First-principles data

PBEsol, with HSE06's band energies gives ilmenite-type ZnGeO3 in R-3 an acoustic phonon contribution to electron resistivity (to the nearest 5%) of 0.00 %, an electron transport relaxation time τ$_{e}$ of 41 fs, an electron mobility μ$_{e}$ along the most favorable axis, from full electron–phonon matrix elements of 290 cm²/(V s), an absolute value of the Seebeck coefficient S at n = 10¹⁸ cm⁻³ (n-type, same model) of 280 μV/K, an electron density-of-states effective mass (HSE06) of 0.27 mₑ and an ab-plane electron mobility μ$_{e}$ for tetragonal, trigonal or hexagonal symmetry of 290 cm²/(V s).

Boltzmann equation in r2SCAN gives In$_{2}$Si$_{2}$O$_{7}$ (indium disilicate) in C2/m, monoclinic (temperature: 300) a BTE-calculated mean phonon thermal conductivity κ$_{ph}$ at 300 K using the r²SCAN functional of 9.30 W/m·K, a lowest directional κ$_{L}$ at 300 K (r2SCAN) of 7.90 W/m·K, a lattice thermal conductivity anisotropy κ$_{max}$/κ$_{min}$ at 300 K (r2SCAN) of 1.38, a r2SCAN average phonon linewidth-to-frequency ratio at 300 K of 1.7 % and an off-diagonal fraction κ$_{OD}$/κ$_{L}$ at 300 K (BTE, r2SCAN) of 2.79 %.

r2SCAN meta-GGA gives a (40-3) slab of GeMg$_{3}$N$_{4}$Sr in Cm, monoclinic (remark: may be polar) a specific surface energy of 1.43 J m-2.

r2SCAN+U with independent particles and r2SCAN+U's gap, at long wavelengths gives Gd$_{2}$CuO$_{4}$ (gadolinium cuprate) in I4/mmm, tetragonal an IPA birefringence Δn(0) in the static limit of 0.415 and an independent-particle refractive index in the long-wavelength limit of 2.39.

HSE06, on the structure from r2SCANh predicts that Al$_{2}$Ga$_{3}$La$_{3}$O$_{14}$Sn in P321, trigonal has an ε$_{∞}$ (HSE06) of 3.48.

HSE06 hybrid DFT gives CuS$_{2}$Sc in R-3m, rhombohedral a net spin moment of 0.00 μB per atom.

r2SCAN meta-GGA gives MnPdO4 in P2/m a formation energy per atom of -1.20 eV atom⁻¹.

phonons at Γ and the response to a field (r2SCAN+rVV10) predicts that MgRb$_{2}$Te$_{2}$ in Ibam, orthorhombic has a static dielectric constant used in AMSET of 7.0 and an effective polar optical phonon energy ħω_po of 16 meV.

r2SCAN+rVV10 gives Hf$_{2}$N (dihafnium nitride) in P4$_{2}$/mnm, tetragonal a ρ$_{calc}$ of 13.48 g/cc, an energy above the lowest-energy combination of other phases of 12 meV atom⁻¹, an atomisation energy per atom of 7.46 eV atom⁻¹ and a density of states at the Fermi level of 0.397 per eV per atom.

r2SCAN meta-GGA gives Mg4PdCu in I422 a mean atomic volume of 18.2 A^3/atom.

GGA-PBEsol gives Cr3GaC2 in P63/mmc a formation energy per atom of -0.12 eV atom⁻¹.

anisotropic Eliashberg theory in r2SCAN predicts that GeHf$_{3}$N in Cmcm, orthorhombic has a superconducting transition temperature from anisotropic Eliashberg theory with the r2SCAN functional of 0.5 K.

r2SCAN meta-GGA gives a (20-21) slab of AlN$_{2}$Zr$_{3}$ in P6$_{3}$/mmc, hexagonal a specific surface energy of 1.78 J m-2.

r2SCAN's bands fitted to HSE06's (with spin-orbit coupling) predicts that CuPdS$_{3}$Sb in P2$_{1}$2$_{1}$2$_{1}$, orthorhombic has a bandgap of the input band structure (HSE06 with SOC) of 1.21 eV.

perturbation theory (r2SCAN) predicts that F$_{4}$Hg$_{3}$Se in Cc, monoclinic has a high-frequency dielectric constant ε$_{∞}$ used in the AMSET calculation of 4.3.

r2SCAN meta-GGA predicts that Hf5Ge2Sb2 in Cmce has an avg. imaginary dielectric constant from band-to-band transitions (800–2500 nm) of 39.0, a volume-normalized absorption cross-section of a small spherical particle in water, averaged over λ = 700–1350 nm of 5.8 μm² per μm³ and a volume-normalized absorption cross-section of a small spherical particle in water, averaged over λ = 400–700 nm of 14.8 μm² per μm³.